crystal & space group & theory & density [g/cm³] & energy above competing phases [meV/atom] & cohesive energy [eV/atom] & states at Fermi level [per eV per atom] \\
\hline
Nb2 Zn1 & I4/mmm, no. 139 & r²SCAN & 8.32 & 149 & 4.76 & 0.77 \\
Os1 W1 & Pm-3m, no. 221 & GGA-PBE & 20.13 & 465 & 7.97 & 1.46 \\